1. bilayer SnSe₂: r2SCAN+rVV10 (remark: this method failed a lab check: work of separation) work of separation 0.262 J/m²